First-principles data

We ran PBEsol on HSE06 bands + spin-orbit coupling on ZrHfN2O (space group I4mm, no. 107) and found that its electron mobility at 300 K (mean over directions) is 183.3 cm²/(V s), its electron mobility at 300 K (in the basal plane) is 273.9 cm²/(V s), its electron mobility at 300 K (along c) is 2.103 cm²/(V s), its electron mobility at 300 K (along the stress) is 273.9 cm²/(V s), its electron mobility at 300 K (across the stress, on average) is 138.0 cm²/(V s) and its hole mobility at 300 K (mean over directions) is 73.69 cm²/(V s). When BSe (space group R-3m) (at 1 GPa) is calculated with PBEsol on HSE06 bands + spin-orbit coupling, the electron mobility at 300 K (mean over directions) is 518.3 cm²/(V s), the electron mobility at 300 K (in the basal plane) is 556.8 cm²/(V s), the electron mobility at 300 K (along c) is 441.2 cm²/(V s) and the hole mobility at 300 K (in the basal plane) is 277.6 cm²/(V s). When Al3P2Sb (space group I-4m2) (-1% biaxial strain in the (001) plane) is calculated with PBEsol on HSE06 bands + spin-orbit coupling, the electron mobility at 300 K (mean over directions) is 465.9 cm²/(V s), the electron mobility at 300 K (in the strained plane, on average) is 416.2 cm²/(V s), the electron mobility at 300 K (normal to the strained plane) is 565.1 cm²/(V s), the hole mobility at 300 K (mean over directions) is 419.8 cm²/(V s), the hole mobility at 300 K (in the strained plane, on average) is 526.3 cm²/(V s) and the hole mobility at 300 K (normal to the strained plane) is 206.8 cm²/(V s). When SrAg2Se2 (space group P-3m1) is calculated with PBEsol on HSE06 bands + spin-orbit coupling, the electron mobility at 300 K (mean over directions) is 326.6 cm²/(V s), the electron mobility at 300 K (in the basal plane) is 320.7 cm²/(V s), the electron mobility at 300 K (along c) is 338.5 cm²/(V s), the hole mobility at 300 K (mean over directions) is 36.67 cm²/(V s), the hole mobility at 300 K (in the basal plane) is 39.72 cm²/(V s) and the hole mobility at 300 K (along c) is 30.57 cm²/(V s). When MgCdS2 (space group R3m) (-1.5% biaxial strain in the (0001) plane) is calculated with PBEsol on HSE06 bands + spin-orbit coupling, the electron mobility at 300 K (mean over directions) is 284.5 cm²/(V s), the electron mobility at 300 K (in the strained plane, on average) is 280.5 cm²/(V s), the electron mobility at 300 K (normal to the strained plane) is 292.5 cm²/(V s), the hole mobility at 300 K (mean over directions) is 19.59 cm²/(V s), the hole mobility at 300 K (in the strained plane, on average) is 26.80 cm²/(V s) and the hole mobility at 300 K (normal to the strained plane) is 5.159 cm²/(V s). When BaMgTe2 (space group R-3m) is calculated with PBEsol on HSE06 bands + spin-orbit coupling, the electron mobility at 300 K (mean over directions) is 58.98 cm²/(V s), the electron mobility at 300 K (in the basal plane) is 56.99 cm²/(V s), the electron mobility at 300 K (along c) is 62.97 cm²/(V s), the hole mobility at 300 K (mean over directions) is 67.59 cm²/(V s), the hole mobility at 300 K (in the basal plane) is 50.05 cm²/(V s) and the hole mobility at 300 K (along c) is 102.7 cm²/(V s). We ran PBEsol on HSE06 bands + spin-orbit coupling on AlB2P2As (space group I-4m2, no. 119) (+2% biaxial strain in the (001) plane) (remark: doubtful) and found that its electron mobility at 300 K (mean over directions) is 424.9 cm²/(V s) and its electron mobility at 300 K (in the strained plane, on average) is 626.3 cm²/(V s). We ran PBEsol on HSE06 bands + spin-orbit coupling on Ca2LiNTe (space group P4/mmm, no. 123) and found that its electron mobility at 300 K (mean over directions) is 125.0 cm²/(V s), its electron mobility at 300 K (in the basal plane) is 101.1 cm²/(V s), its electron mobility at 300 K (along c) is 172.9 cm²/(V s), its hole mobility at 300 K (mean over directions) is 68.27 cm²/(V s), its hole mobility at 300 K (in the basal plane) is 85.93 cm²/(V s) and its hole mobility at 300 K (along c) is 32.95 cm²/(V s). We ran PBEsol on HSE06 bands + spin-orbit coupling on AlBP2 (space group R3m, no. 160) (+3.6% shear strain between [1-100] and [0001]) (remark: doubtful) and found that its electron mobility at 300 K (mean over directions) is 635.7 cm²/(V s) and its hole mobility at 300 K (mean over directions) is 326.0 cm²/(V s). We ran PBEsol on HSE06 bands + spin-orbit coupling on ZnBeS2 (space group P-4m2, no. 115) (+3% biaxial strain in the (001) plane) (remark: doubtful) and found that its electron mobility at 300 K (mean over directions) is 93.25 cm²/(V s), its electron mobility at 300 K (in the strained plane, on average) is 116.5 cm²/(V s), its electron mobility at 300 K (normal to the strained plane) is 46.70 cm²/(V s), its hole mobility at 300 K (mean over directions) is 51.26 cm²/(V s), its hole mobility at 300 K (in the strained plane, on average) is 52.46 cm²/(V s) and its hole mobility at 300 K (normal to the strained plane) is 48.88 cm²/(V s). When Ru2ZrSi (space group Fm-3m, no. 225) is calculated with PBEsol on HSE06 bands + spin-orbit coupling, the electron mobility at 300 K (mean over directions) is 58.41 cm²/(V s), the electron mobility at 300 K (along the stress) is 58.41 cm²/(V s) and the electron mobility at 300 K (across the stress, on average) is 58.41 cm²/(V s). When Mg2STe (space group I-42d) is calculated with PBEsol on HSE06 bands + spin-orbit coupling, the electron mobility at 300 K (mean over directions) is 319.4 cm²/(V s), the electron mobility at 300 K (in the basal plane) is 317.6 cm²/(V s) and the electron mobility at 300 K (along c) is 322.8 cm²/(V s).